Calculated properties

Compound; Space group; Functional; E_f [eV atom⁻¹]
CaOs2Ge2; I4/mmm, No. 139; GGA-PBEsol; -0.2